{"compound": "LaScHf2O7", "space_group": "C2", "system": "+0.8% uniaxial strain along [010]", "method": "DFT (PBEsol)", "hole effective mass (harmonic mean over directions) [m0]": 1.536, "energy relative to the unstrained structure [meV atom⁻¹]": -0.022, "uniaxial normal stress (compression negative) [GPa]": 0.166}
{"compound": "ErTiC4", "space_group": "Pmmm, No. 47", "method": "PET-OMat-S (machine-learned potential)", "min. optical phonon freq. at Γ (imag. as negative) [cm⁻¹]": 83.66}
{"compound": "ordered In0.5Ga0.5N", "space_group": "P3m1, No. 156", "system": "-1.5% uniaxial strain along [1-100]", "method": "GFN1-xTB (tight binding)", "volume per atom [Å³/atom]": 14.9}
{"compound": "Sr2Cu5Cd5", "space_group": "P-6m2, No. 187", "method": "DFT (PBE)", "remark": "doubtful", "average DOS within approximately ±0.4 eV of the Fermi level [states/eV per atom]": 0.459}
{"compound": "CsCuO2", "space_group": "Cmcm", "system": "-1.5% biaxial strain in the (001) plane", "method": "DFT (PBEsol)", "computed minimum vertical band gap [eV]": 1.162}
{"compound": "GaAl2Sb2As", "space_group": "P3m1", "system": "+3% biaxial strain in the (10-10) plane, other dimensions held", "method": "DFT (PBE)", "min. optical phonon freq. at Γ (imag. as negative) [cm⁻¹]": 46.77}
{"compound": "ZrSeO4", "space_group": "P2/m, No. 10", "system": "at 7.5 GPa", "method": "DFT (PBEsol)", "volume per atom [Å³/atom]": 11.7}
{"compound": "zinc-blende Si0.5Ge0.5", "system": "+1.5% biaxial strain in the (001) plane, other dimensions held", "method": "GFN1-xTB (tight binding)", "energy relative to the unstrained structure [meV atom⁻¹]": 5.324, "average in-plane stress (tensile positive) [GPa]": 2.346}
{"compound": "LuH2 (lutetium dihydride)", "space_group": "Fm-3m, No. 225", "system": "on the lattice of LaH2", "method": "DFT (r2SCAN)", "single-crystal elastic constant C44 [GPa]": 17.51, "Poisson's ratio (Voigt–Reuss–Hill average)": -0.173, "aggregate compressional wave velocity VP [km/s]": 2.464, "aggregate shear-wave velocity VS [km/s]": 1.867, "Debye temperature ΘD from the average sound velocity [K]": 241.1}
{"compound": "ordered ZrW0.5Mo0.5N2", "space_group": "Cm, No. 8", "system": "-0.5% biaxial strain in the (001) plane", "method": "DFT (r2SCAN)", "average DOS within approximately ±0.2 eV of the Fermi level [states/eV per atom]": 0.295, "energy relative to the unstrained structure [meV atom⁻¹]": 1.229, "average in-plane stress (tensile positive) [GPa]": -3.295}
{"compound": "Sr2LaNbO6", "space_group": "Amm2", "method": "MACE-MPA-0 (machine-learned potential)", "formation enthalpy [eV per atom]": -3.01}
{"compound": "PbSiSb2", "space_group": "P3m1, No. 156", "method": "DFT (PBE)", "remark": "doubtful", "mean Fermi velocity ⟨vF⟩ [10⁵ m/s]": 7.769}